r2SCAN predicts that Mg$_{3}$AgIn$_{2}$ [P4/mmm] has an imaginary dielectric function ε$_{2}$ (interband only) at 3 eV of 5.9 and an imaginary dielectric function ε$_{2}$ (interband only) at 5 eV of 1.1.
r2SCAN predicts that Cu$_{2}$AuGeSe$_{4}$ [I-42m] has an imaginary dielectric function ε$_{2}$ (interband only) at 0.5 eV of 18, an imaginary dielectric function ε$_{2}$ (interband only) at 0.75 eV of 11, an imaginary dielectric function ε$_{2}$ (interband only) at 1 eV of 5.4, an imaginary dielectric function ε$_{2}$ (interband only) at 1.25 eV of 3.4, an imaginary dielectric function ε$_{2}$ (interband only) at 1.5 eV of 5.1 and an imaginary dielectric function ε$_{2}$ (interband only) at 2 eV of 5.6.
r2SCAN predicts that Hf$_{2}$ZrN [Pnna] has an imaginary dielectric function ε$_{2}$ (interband only) at 0.5 eV of 54, an imaginary dielectric function ε$_{2}$ (interband only) at 0.75 eV of 43, an imaginary dielectric function ε$_{2}$ (interband only) at 1 eV of 34, an imaginary dielectric function ε$_{2}$ (interband only) at 1.25 eV of 24, an imaginary dielectric function ε$_{2}$ (interband only) at 1.5 eV of 21 and an imaginary dielectric function ε$_{2}$ (interband only) at 2 eV of 18.
r2SCAN predicts that PtIn$_{3}$ [Cmcm] has an imaginary dielectric function ε$_{2}$ (interband only) at 0.5 eV of 61, an imaginary dielectric function ε$_{2}$ (interband only) at 0.75 eV of 53, an imaginary dielectric function ε$_{2}$ (interband only) at 1 eV of 52, an imaginary dielectric function ε$_{2}$ (interband only) at 1.25 eV of 45, an imaginary dielectric function ε$_{2}$ (interband only) at 1.5 eV of 47 and an imaginary dielectric function ε$_{2}$ (interband only) at 2 eV of 28.
r2SCAN predicts that CaPtZn [P-62m] has an imaginary dielectric function ε$_{2}$ (interband only) at 0.5 eV of 37, an imaginary dielectric function ε$_{2}$ (interband only) at 0.75 eV of 44, an imaginary dielectric function ε$_{2}$ (interband only) at 1 eV of 30, an imaginary dielectric function ε$_{2}$ (interband only) at 1.25 eV of 32, an imaginary dielectric function ε$_{2}$ (interband only) at 1.5 eV of 30 and an imaginary dielectric function ε$_{2}$ (interband only) at 2 eV of 17.
r2SCAN gives Fe$_{6}$AlGe [P4/mmm] an imaginary dielectric function ε$_{2}$ (interband only) at 3 eV of 15 and an imaginary dielectric function ε$_{2}$ (interband only) at 5 eV of 7.2.
r2SCAN predicts that Y$_{6}$MgRh$_{2}$ [Immm] has an imaginary dielectric function ε$_{2}$ (interband only) at 0.5 eV of 58, an imaginary dielectric function ε$_{2}$ (interband only) at 0.75 eV of 50, an imaginary dielectric function ε$_{2}$ (interband only) at 1 eV of 40, an imaginary dielectric function ε$_{2}$ (interband only) at 1.25 eV of 29, an imaginary dielectric function ε$_{2}$ (interband only) at 1.5 eV of 24 and an imaginary dielectric function ε$_{2}$ (interband only) at 2 eV of 22.
r2SCAN gives Ca$_{6}$Pd$_{2}$Si [P-62m] an imaginary dielectric function ε$_{2}$ (interband only) at 3 eV of 7.2 and an imaginary dielectric function ε$_{2}$ (interband only) at 5 eV of 3.1.